Calculations on a F_i center in c-In2O3 (net spin moment: 2 μB for charge +1, 1 μB for charge 0) with DD-r2SCAN (remark: the same atoms are lower as another defect; from an extrapolated curve; such barriers missed their lab check, and real ones can be far lower) yield a classical electron-capture energy barrier from the crossing of the configuration-coordinate curves, initial charge +1 of 0.46 eV and a Marcus electron-capture barrier, q = +1 of 0.83 eV.
With HISS, we obtain for the Fe_i–In_Si pair in Si (net spin moment: 4 μB for charge +1, 3 μB for charge 0) (remark: from an extrapolated curve; such barriers missed their lab check, and real ones can be far lower) a height of the crossing point above the initial-state minimum in the configuration coordinate diagram, hole capture at q = 0 of 0.11 eV.